Computed values

Compound  Space group  Method  Remark  Result
La₃Sb₂N(013) slab  Pnma  r²SCAN+rVV10  -  surface energy 0.72 J/m2
CsRh₃O₆  Cm  DFT-r2SCAN  the magnetic order is undecided  largest atomic moment 0.16 μB; magnetisation 0.00 T; size of the spin polarisation at Fermi level 0.00 %; lead of parallel spins over the best other order 0.0 meV per magnetic atom
GdLu₂H₃O₃  I4̄m2  DFT-r2SCAN  -  theoretical band gap 3.66 eV
Rh₂FeIn  Fm3̄m  DFT-r2SCAN  -  energy of formation -0.36 eV/atom
ScTiP₂  R3̄m  r²SCAN+rVV10  -  bulk modulus 124 GPa
CuGaGe2N4  I-4  DFT-r2SCAN  -  volume 11.2 Å³/atom
Cu7GaAl6O14  R-3  HSEsol  -  energy of formation -2.15 eV/atom
BaHfTi₂N₄  P4/nmm  DFT-PBEsol  -  volume 13.6 Å³/atom